{"compound": "Ca2HfSnO6", "space_group": "C2/m", "method": "AM05", "calculated bandgap [eV]": 3.69}
{"compound": "CsCaCl3", "space_group": "#127", "method": "evGW0@r²SCAN", "calculated bandgap [eV]": 8.45}